| formula | case | method | remark | nuclear quadrupole coupling constant C_Q of ¹⁷O [MHz] |
|---|---|---|---|---|
| amorphous InGaZnO4 (cooled at 270 K/ps) | O atom (bonded to 2 In, 1 Ga and 1 Zn; 3.45 Å from the defect) at an O vacancy (charge +2; the missing O was bonded to 2 In and 2 Zn; nearest metals Zn at 1.6 Å, Zn at 1.9 Å, In at 2.5 Å, In at 2.6 Å and Ga at 3.0 Å) | LAK on r²SCAN geometries | such values missed their lab check; a learned potential made the glass; includes a lasting rearrangement of the glass | 2.57 |